## GaIrZrMg (space group F-43m, no. 216)
DFT-PBEsol results
hole mass (harmonic mean over directions): 0.540 m_e
shear modulus (Hill average): 52.54 GPa
Young's modulus (Hill average): 141.2 GPa
elastic constant C11: 176.9 GPa
elastic constant C12: 138.2 GPa